Simulation summary

According to optB88-vdW on rev-vdW-DF2 geometries, an ordered monolayer of the thiol C4H10S (R-SH → RS* + H*, R = butyl, H* on a surface anion) on bare rutile TiO2(110) (remark: not checked against measurements; sensitive to the slab's thickness; a small difference, which magnifies errors; at one density or more, protons moved, so the layer isn't quite the equation's product) has a reaction energy ΔE_r per molecule inserted into the monolayer (from 2.61 to 3.49 molecules/nm², negative if downhill) of -1.6 eV. At the r2SCAN+rVV10 level, an inhibitor layer of hexanethiol (bound by HexSH → C6H13S* + ½ H2) on W(110) (clean surface) (1.48 nm² cell) (remark: this method missed its lab check on layers' densities and losses) shows a reaction energy per additional molecule on increasing the coverage from 4 to 4.7 nm⁻² of -2.47 eV, a reaction energy per additional molecule on increasing the coverage from 4.7 to 5.4 nm⁻² of -1.98 eV, a reaction energy per additional molecule on increasing the coverage from 5.4 to 6.1 nm⁻² of -2.25 eV and a reaction energy per additional molecule on increasing the coverage from 6.1 to 6.7 nm⁻² of 0.23 eV. At the rev-vdW-DF2//r2SCAN+rVV10 level, an inhibitor layer of (dimethylamino)dimethyl(octyl)silane (bound by SiMe2(nOct)(NMe2) + H* → SiC10H23* + C2H7N) on amorphous SiO2 with 4.1 OH/nm² (1.45 nm² cell) (remark: r2SCAN+rVV10 missed its lab check on layers' densities and losses; one patch of a glass that a learned potential made; the slab has a lower form) shows a reaction energy per additional molecule on increasing the coverage from 0 to 0.7 nm⁻² of -1.38 eV, a reaction energy per additional molecule on increasing the coverage from 0.7 to 1.4 nm⁻² of -1.26 eV, a reaction energy per additional molecule on increasing the coverage from 1.4 to 2.1 nm⁻² of -0.86 eV, a reaction energy per additional molecule on increasing the coverage from 2.1 to 2.8 nm⁻² of -1.08 eV and a reaction energy per additional molecule on increasing the coverage from 2.8 to 3.4 nm⁻² of -0.32 eV. At the r2SCAN+rVV10 level, an inhibitor layer of trichloro(propyl)silane (bound by Si(nPr)Cl3 → SiC3H7* + 3 Cl*) on Mo(110) (clean surface) (1.54 nm² cell) (remark: this method missed its lab check on layers' densities and losses; the first product reacted further) shows a reaction energy per additional molecule on increasing the coverage from 0 to 0.7 nm⁻² of -6.06 eV, a reaction energy per additional molecule on increasing the coverage from 0.7 to 1.3 nm⁻² of -5.85 eV and a reaction energy per additional molecule on increasing the coverage from 1.3 to 2 nm⁻² of -4.73 eV. According to r2SCAN+rVV10, an inhibitor layer of acetylacetone (enol) (bound by Hacac → C5H7O2* + ½ H2) on Co(0001) (clean surface) (1.47 nm² cell) (remark: this method missed its lab check on layers' densities and losses) has a reaction energy per additional molecule on increasing the coverage from 0 to 0.7 nm⁻² of -1.78 eV, a reaction energy per additional molecule on increasing the coverage from 0.7 to 1.4 nm⁻² of -1.65 eV, a reaction energy per additional molecule on increasing the coverage from 1.4 to 2 nm⁻² of -1.25 eV, a reaction energy per additional molecule on increasing the coverage from 2 to 2.7 nm⁻² of -1.10 eV and a reaction energy per additional molecule on increasing the coverage from 2.7 to 3.4 nm⁻² of 1.14 eV. According to r2SCAN+rVV10, an inhibitor layer of benzoic acid (bound by PhCOOH + OH* → C7H5O2* + H2O) on amorphous Al2O3 with 7.2 OH/nm² (1.11 nm² cell) (remark: this method missed its lab check on layers' densities and losses; one patch of a glass that a learned potential made; the slab has a lower form) has a reaction energy per additional molecule on increasing the coverage from 0 to 0.9 nm⁻² of -0.88 eV, a reaction energy per additional molecule on increasing the coverage from 0.9 to 1.8 nm⁻² of -0.97 eV, a reaction energy per additional molecule on increasing the coverage from 1.8 to 2.7 nm⁻² of -0.50 eV, a reaction energy per additional molecule on increasing the coverage from 2.7 to 3.6 nm⁻² of -0.38 eV, a reaction energy per additional molecule on increasing the coverage from 3.6 to 4.5 nm⁻² of -0.68 eV and a reaction energy per additional molecule on increasing the coverage from 4.5 to 5.4 nm⁻² of 1.05 eV. At the rev-vdW-DF2//r2SCAN+rVV10 level, an inhibitor layer of 1,2-ethanedithiol (bound by ethanedithiol → C2H5S2* + ½ H2) on Cu(111) (clean surface) (1.48 nm² cell) (remark: r2SCAN+rVV10 missed its lab check on layers' densities and losses) shows a reaction energy per additional molecule on increasing the coverage from 0 to 0.7 nm⁻² of -1.48 eV, a reaction energy per additional molecule on increasing the coverage from 0.7 to 1.3 nm⁻² of -1.45 eV, a reaction energy per additional molecule on increasing the coverage from 1.3 to 2 nm⁻² of -1.44 eV, a reaction energy per additional molecule on increasing the coverage from 2 to 2.7 nm⁻² of -1.42 eV, a reaction energy per additional molecule on increasing the coverage from 2.7 to 3.4 nm⁻² of -1.32 eV and a reaction energy per additional molecule on increasing the coverage from 3.4 to 4 nm⁻² of -0.99 eV. At the r2SCAN+rVV10 level, an inhibitor layer of acetylacetone (enol) (bound by Hacac → C5H7O2* + ½ H2) on Ru(0001) (clean surface) (1.57 nm² cell) (remark: this method missed its lab check on layers' densities and losses) shows a reaction energy per additional molecule on increasing the coverage from 0 to 0.6 nm⁻² of -2.35 eV, a reaction energy per additional molecule on increasing the coverage from 0.6 to 1.3 nm⁻² of -2.32 eV, a reaction energy per additional molecule on increasing the coverage from 1.3 to 1.9 nm⁻² of -2.12 eV, a reaction energy per additional molecule on increasing the coverage from 1.9 to 2.5 nm⁻² of -0.97 eV and a reaction energy per additional molecule on increasing the coverage from 2.5 to 3.2 nm⁻² of -0.34 eV.